{"compound": "dissociation of adsorbed HCOOH into HCOO* and H* on Ru(0001) bearing 1.3 hexafluoroacetylacetonate per nm²", "system": "1.59 nm² cell, hfac: hexafluoroacetylacetonate", "method": "r²SCAN+rVV10//rev-vdW-DF2", "remark": "the same calculation in rev-vdW-DF2 missed its lab check on clean surfaces' barriers; any barrier to entering the layer is left out", "E_TS − E(gas-phase reactant) [eV]": -0.78}
{"compound": "dissociation of adsorbed CH3CH2I into C2H5* and I* on Rh(111) bearing 1.3 hexafluoroacetylacetonate per nm²", "system": "1.57 nm² cell, hfac: hexafluoroacetylacetonate", "method": "r²SCAN+rVV10//rev-vdW-DF2", "remark": "the same calculation in rev-vdW-DF2 missed its lab check on clean surfaces' barriers; any barrier to entering the layer is left out; the slab's lower magnetic state isn't used; further bonds break past the saddle", "E_TS − E(gas-phase reactant) [eV]": -1.49}
{"compound": "the reaction (CH3)3CNH2* → (CH3)3CNH* + H* on Mo(110) precovered with 5.3 Br per nm²", "system": "1.12 nm² cell", "method": "r²SCAN+rVV10//rev-vdW-DF2", "remark": "the same calculation in rev-vdW-DF2 missed its lab check on clean surfaces' barriers; the layer rearranges into a higher form than its reference, and a lower one may exist; any barrier to entering the layer is left out", "E_TS − E(gas-phase reactant) [eV]": 0.02}
{"compound": "loss of one H atom from adsorbed CH3OH to the Ir(211) surface, leaving CH3O* and H*, at a fluorine precoverage of 12.8 atoms per nm²", "system": "simulation cell of 1.09 nm² in the surface plane", "method": "RPBE//rev-vdW-DF2", "remark": "the barrier may be far too high, as the path may not begin at the reactant's lowest pose; any barrier to entering the layer is left out", "E_TS − E(gas-phase reactant) [eV]": 1.28}